DFT results

crystal, symmetry, case, theory, result
Pb3O4, Pbam, -, HSE06 hybrid DFT, maximum first-shell bond length around oxygen 2.501 Å
KAlO2, Pbca, +0.8% biaxial strain in the (001) plane, r2SCAN meta-GGA, maximum first-shell bond length around oxygen 1.765 Å; strain component in the direction normal to (001) -0.716 %
MgMnMo₂O₈, P2, +0.5% (010) biaxial strain, HSE06 hybrid DFT, maximum first-shell bond length around oxygen 2.183 Å; strain component in the direction normal to (010) -0.431 %
MnC₁₈N₅H₁₆O₄, P1̄, +3% uniaxial strain parallel to [001], r²SCAN+rVV10, maximum first-shell bond length around oxygen 1.462 Å
C₃H₃BrN₂O₃, P2₁/m, -0.5% (100) biaxial strain, HSE06+D3, maximum first-shell bond length around oxygen 1.440 Å; strain component in the direction normal to (100) 0.366 %
HfTi₃O₈, Immm, +0.8% uniaxial strain parallel to [100], HSE06 hybrid DFT, maximum first-shell bond length around oxygen 2.069 Å; avg. transverse strain εT -0.266 %
GaNbO₄ (gallium orthoniobate), C2/m, -0.75% uniaxial strain parallel to [100], HSE06 hybrid DFT, maximum first-shell bond length around oxygen 2.161 Å; avg. transverse strain εT 0.246 %
VMo₂NbO₈, P2/m, +0.5% (100) biaxial strain, r2SCAN meta-GGA, maximum first-shell bond length around oxygen 2.046 Å; strain component in the direction normal to (100) -0.574 %